KInO2 (P63/mmc), +2% biaxial strain in the (11-20) plane, other dimensions held
functional: DFT-r2SCAN
minimum optical phonon frequency ω_min at the Γ point (imaginary modes negative): 47.85 cm^-1
average electronic part of the relative permittivity: 3.621
mean long-wavelength refractive index: 1.903

rhombohedral Sc₂SiGeSe₆ (R3), -1.5% (0001) biaxial strain
functional: PBE0
calculated band gap: 2.5 eV

C3FN (P21/m)
functional: PET-OMAD-S+D3(BJ) (machine-learned potential)
minimum optical phonon frequency ω_min at the Γ point (imaginary modes negative): 44.14 cm^-1

rhombohedral Co₃CrTa₂ (R-3m)
functional: vdW-DF2
V/N: 14 Å^3/atom